1. Si: the Si(001) surface with 2 N, 1 O and 1 H added, and 1 Si removed, structure 83b3d5: DFT (r2SCAN) E − E_start -0.09 eV
2. SrThPt2 (Pmmn, no. 59): r2SCAN+rVV10 mass density 11.70 g/cm³, E_coh per atom 6.26 eV per atom, density of states at the Fermi energy 0.604 per eV per atom